DFT results

According to HISS, O interstitial in amorphous In-Ga-Zn-O (In:Ga:Zn = 3:1:2) (site forming a peroxide in charge state 0, one O bonded to Ga (1.86 Å) and In (2.27 Å), the other to Zn (2.02 Å) and In (2.32 Å)) (remark: a learned potential made the glass; not checked against measurements, and a related check on crystals missed; a single hole may be bound too weakly; one site in one model) has a (0/-1) charge transition level below the CBM of 0.35 eV, a (-1/-2) charge transition level below the CBM of 1.36 eV, a (0/-1) charge transition level above the VBM of 2.87 eV and a (-1/-2) charge transition level above the VBM of 1.86 eV. According to HISS, an O vacancy in amorphous In-Zn oxide (In:Zn = 1:2) (156-atom sample no. 4) (remark: a learned potential made the glass; not checked against measurements) has a +2/0 transition level depth below the conduction band edge, from the global-minimum site of each charge state of -0.29 eV. According to HISS, an interstitial O2 molecule in amorphous In-Ga-Zn oxide (In:Ga:Zn = 2:1:3) (at a site beside a void where it rests at charge 0 as a triplet O2 molecule, with O bonded to no metal, and O bonded to Zn at 2.19 Å) (remark: a learned potential made the glass; not checked against measurements, and a related check on crystals missed; one site in one model) has a (0/-2) charge transition level below the CBM of 1.17 eV, a (0/-1) charge transition level below the CBM of 1.41 eV and a (-1/-2) charge transition level below the CBM of 0.94 eV. According to HISS, one N atom replacing one O atom in amorphous In-Ga-Zn oxide (In:Ga:Zn atomic ratio 1:2:1) (at an O site originally bonded to Ga at 1.84 Å, Zn at 1.88 Å, Ga at 1.88 Å) (remark: a learned potential made the glass; not checked against measurements, and a related check on crystals missed; a single hole may be bound too weakly; one site in one model; may include the glass's own relaxation) has a (+1/0) charge transition level below the CBM of 0.77 eV, a (0/-1) charge transition level below the CBM of 1.07 eV, a (+1/0) charge transition level above the VBM of 3.06 eV and a (0/-1) charge transition level above the VBM of 2.75 eV. At the DFT (r2SCAN) level, O-site vacancy in an amorphous InGaZnO4 model cooled at 3 K/ps (structure 7, 168 atoms per cell) (remark: a learned potential made the glass; not checked against measurements; the RPA puts such levels lower in energy) shows a +2/0 transition level depth below the conduction band edge, from the global-minimum site of each charge state of -0.03 eV. According to HSE06 (relaxed in HSE06), an O vacancy in amorphous In-Ga-Zn oxide (In:Ga:Zn = 3:1:1) (mean over sites) (remark: a learned potential made the glass; not checked against measurements; the RPA puts such levels lower in energy; leaves out sites that trap nothing, so probably too deep for the whole film; some of its traps are shallow in r2SCAN, and may ionise in a larger cell) has a (+2/0) charge transition level below the CBM of -0.28 eV, an energy separation EC − ET for the +2/0 transition, each charge state having made any downhill hop of -0.46 eV and an EC − ε(+2/0), both charge states at one site of -0.20 eV. According to rev-vdW-DF2, an adatom of Pd on free-standing monolayer h-BN (remark: the electrons may not be bound; the conduction band edge is a weakly bound state; such values missed their lab check) has a (0/-1) charge transition level below the CBM of 0.32 eV. According to hybrid DFT (HSE06), one Cl atom replacing one O atom in amorphous In-Ga-Zn oxide (In:Ga:Zn atomic ratio 2:1:1) (O site, originally CN = 4 with r(Zn–O) = 1.99, 2.02 Å and r(In–O) = 2.15, 2.17 Å) (remark: a learned potential made the glass; not checked against measurements; one site in one model; includes a lasting rearrangement of the glass) has a (+1/-1) charge transition level below the CBM of -0.37 eV. At the HISS level, interstitial H in amorphous In-Ga oxide (In:Ga = 1:2) (180-atom sample no. 7) (remark: a learned potential made the glass; not checked against measurements) shows a position of the (+1/-1) defect level below the bottom of the conduction band (energetically most favourable site for each charge, hydride centres only at -1) of -0.44 eV and a +1/-1 transition level depth below the conduction band edge, from the global-minimum site of each charge state of -0.30 eV. At the DD-PBE0 level, V_O in amorphous In-Ga-Zn-O (In:Ga:Zn = 2:3:1 at. ratio) (structure 5, 174 atoms per cell) (remark: a learned potential made the glass; not checked against measurements) shows a +2/0 transition level depth below the conduction band edge, from the global-minimum site of each charge state of 0.08 eV. At the HSE06 (relaxed in HSE06) level, substitutional F on the O site in amorphous Ga-Zn-O (Ga:Zn = 1:5) (where the host O had one 1.82 Å bond to Ga and three bonds to Zn of 1.96, 2.02 and 2.38 Å) (remark: a learned potential made the glass; not checked against measurements; one site in one model) shows a (+1/-1) charge transition level below the CBM of -0.23 eV. According to hybrid DFT (HSE06), a-In-Ga-O (In:Ga = 1:1) containing an O_i defect (site that forms a peroxide in charge state 0, with one O bonded to Ga at 1.93 and 1.94 Å and the other to Ga at 1.98 Å and In at 2.15 Å) (remark: a learned potential made the glass; not checked against measurements, and a related check on crystals missed; a single hole may be bound too weakly; one site in one model; includes a lasting rearrangement of the glass) has a (0/-1) charge transition level below the CBM of 1.21 eV, a (-1/-2) charge transition level below the CBM of 1.45 eV, a (0/-1) charge transition level above the VBM of 1.59 eV and a (-1/-2) charge transition level above the VBM of 1.35 eV.